formula & case & theory & remark & result \\
\hline
the 180° domain wall on (100) in polar orthorhombic (Pca21) HfO2 & with the tetragonal pattern reversed and the polar layers shifted by half a cell & r2SCAN & not checked against measurements & wall energy 876.6 mJ/m²; barrier for the whole wall to move one step (with oxygen staying in its cation tetrahedron) 349.8 mJ/m²; change in polarization across the wall (with oxygen staying in its cation tetrahedron) 104.2 μC/cm² \\
180° wall with an (100) wall plane in the polar o-phase (Pca2_1) of ZrO$_{2}$ & with the tetragonal pattern reversed and the polar layers in register & r2SCAN & not checked against measurements & wall energy 256.4 mJ/m²; barrier for the whole wall to move one step (with oxygen crossing the cation plane) 22.0 mJ/m²; change in polarization across the wall (with oxygen crossing the cation plane) 135.9 μC/cm² \\
(31$\bar{4}$0)-oriented 180° domain wall in ZnO with the wurtzite structure & an IDB* with a kink every 3½ cells, whose step moves those kinks, at -1% biaxial strain across the polar axis & LDA on r²SCAN+rVV10 geometries & not checked against measurements & wall energy 223.5 mJ/m²; barrier for the whole wall to move one step 81.8 mJ/m² \\
180° wall with an (010) wall plane in the polar o-phase (Pca2_1) of Hf$_{0.5}$Zr$_{0.5}$O$_{2}$ & with the tetragonal pattern kept and the polar layers in register, cations ordered in planes that alternate along c & LDA on r²SCAN+rVV10 geometries & not checked against measurements & wall energy 397.3 mJ/m²; barrier for the whole wall to move one step (with oxygen staying in its cation tetrahedron) 23.6 mJ/m² \\
(10$\bar{1}$0)-oriented 180° domain wall in GaN with the wurtzite structure & the zigzag inversion boundary IDB*, at +3% biaxial strain across the polar axis & LDA on r²SCAN+rVV10 geometries & not checked against measurements & wall energy 289.1 mJ/m²; barrier for the whole wall to move one step 449.2 mJ/m² \\